DFT results

Formula  Space group  Functional  Result
BaGePd$_4$  C2/m  r2SCAN  plasma frequency 2.95 eV; rms Fermi velocity 3.66 ×10⁵ m/s; resistivity times mean free path 23.0 ×10⁻¹⁶ Ω m²; lowest plasma frequency 2.50 eV; highest plasma frequency 3.53 eV; resistivity times mean free path along best axis 16.8 ×10⁻¹⁶ Ω m²
GaScY$_2$  P4/mmm  r2SCAN  plasma frequency 2.60 eV; rms Fermi velocity 3.47 ×10⁵ m/s; resistivity times mean free path 28.2 ×10⁻¹⁶ Ω m²; lowest plasma frequency 1.55 eV; highest plasma frequency 2.99 eV; resistivity times mean free path along best axis 22.0 ×10⁻¹⁶ Ω m²
Ba$_3$Ga$_4$Pt$_4$  Cmcm  r2SCAN  plasma frequency 2.79 eV; rms Fermi velocity 4.16 ×10⁵ m/s; resistivity times mean free path 28.5 ×10⁻¹⁶ Ω m²; lowest plasma frequency 2.31 eV; highest plasma frequency 3.21 eV; resistivity times mean free path along best axis 23.7 ×10⁻¹⁶ Ω m²
AgGa4Al5  C2/m  r2SCAN  plasma frequency 9.01 eV; rms Fermi velocity 12.5 ×10⁵ m/s; resistivity times mean free path 8.06 ×10⁻¹⁶ Ω m²; lowest plasma frequency 7.83 eV; highest plasma frequency 9.57 eV; resistivity times mean free path along best axis 7.22 ×10⁻¹⁶ Ω m²
CLa$_5$O$_4$  I4/m  r2SCAN  plasma frequency 4.99 eV; rms Fermi velocity 7.04 ×10⁵ m/s; resistivity times mean free path 14.2 ×10⁻¹⁶ Ω m²; lowest plasma frequency 4.84 eV; highest plasma frequency 5.29 eV; resistivity times mean free path along best axis 12.7 ×10⁻¹⁶ Ω m²
GaSc$_2$  P6$_3$/mmc  r2SCAN  plasma frequency 2.82 eV; rms Fermi velocity 2.74 ×10⁵ m/s; resistivity times mean free path 18.6 ×10⁻¹⁶ Ω m²; lowest plasma frequency 2.50 eV; highest plasma frequency 3.37 eV; resistivity times mean free path along best axis 13.6 ×10⁻¹⁶ Ω m²
Ba$_2$F$_2$NiTe$_2$  P$\bar{4}$m2  r2SCAN  plasma frequency 2.23 eV; rms Fermi velocity 3.37 ×10⁵ m/s; resistivity times mean free path 36.0 ×10⁻¹⁶ Ω m²; lowest plasma frequency 0.17 eV; highest plasma frequency 2.73 eV; resistivity times mean free path along best axis 24.0 ×10⁻¹⁶ Ω m²
MgAg4Bi  F-43m  r2SCAN  plasma frequency 5.56 eV; rms Fermi velocity 7.96 ×10⁵ m/s; resistivity times mean free path 13.7 ×10⁻¹⁶ Ω m²